DFT results

r2SCAN meta-GGA predicts that O$_8$ThW$_2$ [I4/m, tetragonal] has a crystallographic density D$_x$ of 5.67 g/cm^3 and a cohesive energy of 6.87 eV atom⁻¹.